Simulation summary

Formula, Space group, Theory, Result
orthorhombic TiW3, "Immm, no. 71", DFT-r2SCAN, interband imaginary permittivity ε″ at 3 eV 20; interband imaginary permittivity ε″ at 5 eV 21
Ti4V2Mo, R-3m, DFT-r2SCAN, mean Bader effective charge QB of Ti 0.74 e; mean Bader effective charge QB of V -0.45 e; mean Bader effective charge QB of Mo -2.08 e
Mg3Bi, I4/mmm, DFT-r2SCAN, "optical dielectric constant (real part, 633 nm) -13; ε2 at 633 nm 25"
SrCo2AsN, Cmcm, DFT-r2SCAN, 44 component of the elastic stiffness tensor in Voigt notation 57.4 GPa; 55 component of the elastic stiffness tensor in Voigt notation 79.9 GPa; 66 component of the elastic stiffness tensor in Voigt notation 65.4 GPa
orthorhombic Li2UO3, "Cmmm, no. 65", r2SCAN+U, computed min. direct gap 1.76 eV; bandgap calculated with spin–orbit coupling (SOC) 1.57 eV
tetragonal Ag3Ga2AlSe6, "I-4, no. 82", r2SCAN shifted to the HSE06 gap, "computed E_onset − Eg 0.16 eV; absorption threshold for vertical transitions at α = 10 μm⁻¹ 2.96 eV; 589 nm absorption coefficient due to k-conserving transitions 3.4 per μm; ideal solar cell efficiency η (thickness L = 0.5 μm, direct absorption) 24.6 %"
monoclinic NbPt2Se3, "P2_1/m, no. 11", r2SCAN+rVV10, Vzz(Nb) -7.77 ×10²¹ V/m²; EFG asymmetry parameter η at the Nb site 0.25; magnitude of the Nb quadrupole coupling constant 60.2 MHz; highest-frequency Nb NQR line 9.97 MHz
hexagonal LaRhAs, "P6_3/mmc, no. 194", DFT-r2SCAN, interband imaginary permittivity ε″ at 3 eV 9.2; interband imaginary permittivity ε″ at 5 eV 8.9
FrAsCl6, C2/c, DFT-HSE06, computed band gap 2.53 eV
NaYbP2S6, P-1, DFT-HSE06, highest Yb on-site moment magnitude within atom-centered spheres 0.97 μ_B
monoclinic Sc2RhAu6, "C2/m, no. 12", DFT-r2SCAN, interband imaginary permittivity ε″ at 3 eV 14; interband imaginary permittivity ε″ at 5 eV 7.6
tetragonal LaPt2P2, "P4/nmm, no. 129", DFT-r2SCAN, density of electronic states at εF 0.27 per eV per atom